Within PBE+D3(BJ), a two-dimensional (2D) nanosheet of black arsenic (2-layer) is found to have a mean distance to the nearest neighbour of 2.480 Å, a height between the outermost atoms of 7.825 Å and a mean spacing of the layers of 5.398 Å. A sheet of Sn3S4Se2 in C2/m (2 layers) was studied in PBE+D3(BJ), where its mean distance to the nearest neighbour equals 2.605 Å, its height between the outermost atoms equals 9.239 Å and its mean spacing of the layers equals 5.924 Å. the TiTaGe2Si2 (100) surface in C2, monoclinic (thickness t = 4.2 Å) was studied in PBEsol, where its mean distance to the nearest neighbour equals 2.536 Å, its distance between the film's outermost nuclei equals 2.550 Å and its shortest distance between two atoms equals 2.457 Å. A (100)-oriented surface of HfZrO4 (HZO) in P2_1, monoclinic (thickness t = 10.1 Å) was studied in PBEsol, where its mean distance to the nearest neighbour equals 2.052 Å, its distance between the film's outermost nuclei equals 9.263 Å and its shortest distance between two atoms equals 1.946 Å. The (001) surface of Ta2VC3 in Immm (4.7 Å film) was studied in PBE, where its mean distance to the nearest neighbour equals 2.143 Å, its distance between the film's outermost nuclei equals 3.075 Å and its shortest distance between two atoms equals 2.100 Å. A (0001) film of In (about 14 Å thick, with Al for the outermost In) was studied in PBE, where its mean distance to the nearest neighbour equals 3.149 Å, its height between the outermost atoms equals 10.32 Å and its distance from a replaced site to the nearest atom of the rest of the film equals 3.098 Å. the BaCr2As2 (101) surface in I4/mmm, tetragonal (thickness t = 11.8 Å) was studied in PBE (remark: not the ground state), where its mean distance to the nearest neighbour equals 2.623 Å, its distance between the film's outermost nuclei equals 10.55 Å and its shortest distance between two atoms equals 2.424 Å. A (100)-oriented surface of LiMnAsO4 (lithium manganese arsenate) in I-4, tetragonal (thickness t = 12.4 Å) was studied in PBE, where its mean distance to the nearest neighbour equals 1.795 Å, its distance between the film's outermost nuclei equals 11.98 Å and its shortest distance between two atoms equals 1.677 Å. Within PBE, the CaF2-type nickel disilicide (110) surface (thickness t = 3.8 Å) is found to have a mean distance to the nearest neighbour of 2.312 Å, a distance between the film's outermost nuclei of 2.076 Å and a shortest distance between two atoms of 2.312 Å. A two-dimensional (2D) nanosheet of SnGeSe2 in Pmc2_1, orthorhombic (3-layer) was studied in rev-vdW-DF2, where its mean distance to the nearest neighbour equals 2.640 Å, its height between the outermost atoms equals 14.10 Å and its mean spacing of the layers equals 5.625 Å. the CoRu (110) surface in P4/mmm, tetragonal (thickness t = 7.2 Å) was studied in PBEsol, where its mean distance to the nearest neighbour equals 2.440 Å, its distance between the film's outermost nuclei equals 5.365 Å and its shortest distance between two atoms equals 2.408 Å. Within PBE+D3(BJ), a two-dimensional (2D) nanosheet of TiSSe in P3m1, trigonal (2-layer) is found to have a mean distance to the nearest neighbour of 2.454 Å, a height between the outermost atoms of 8.858 Å and a mean spacing of the layers of 5.958 Å. A two-dimensional (2D) nanosheet of 2H-lanthanum dibromide (4-layer) was studied in PBE+D3(BJ), where its mean distance to the nearest neighbour equals 3.037 Å, its height between the outermost atoms equals 24.52 Å and its mean spacing of the layers equals 6.890 Å. A (110) thin film of TiZn (approximately 9 Å thick, with Pd on the outermost Zn sites) was studied in PBEsol, where its mean distance to the nearest neighbour equals 2.620 Å, its height between the outermost atoms equals 6.839 Å and its distance from a replaced site to the nearest atom of the rest of the film equals 2.586 Å. Within r2SCAN, a (010)-oriented surface of Na2SeO4 (sodium selenate) in Fddd, orthorhombic (thickness t = 10.4 Å) is found to have a mean distance to the nearest neighbour of 1.837 Å, a distance between the film's outermost nuclei of 9.594 Å and a shortest distance between two atoms of 1.635 Å. Within PBE+D3(BJ), a sheet of NbWS4 in Pmmn (1 layer) is found to have a mean distance to the nearest neighbour of 2.422 Å, a height between the outermost atoms of 3.149 Å, a lattice constant a of 3.243 Å and a lattice constant b of 5.629 Å.